Na₄EuSi₂Te₆ (space group C2/m) by PBE → volume 32 Å³ per atom